Calculated properties

| Compound | Space group | Method | Remark | Mixing energy relative to PbO2 and GeO2 in the Pa-3 structure [meV/atom] |
|---|---|---|---|---|
| PbGe3O8 | R-3 | HISS+SOC | doubtful: the cell and its end members may not have kept one structure | -15.16 |
| Pb3GeO8 | R-3 | HISS+SOC | doubtful: the cell and its end members may not have kept one structure | 13.61 |
| PbGeO4 | P21/c | BEEF-vdW | doubtful: the cell and its end members may not have kept one structure | -0.650 |